formula  symmetry  theory  result
C15 HfZn2  Fd-3m, no. 227  r2SCAN  spin moment of Hf 0.61 μB
CsCl-type HfCo  -  PBE+D3  spin moment of Hf 0.06 μB; spin moment of Co 0.90 μB
C14 HfMn2  P6_3/mmc, no. 194  r2SCAN+D4  spin moment of Hf 0.22 μB; spin moment of Mn 3.15 μB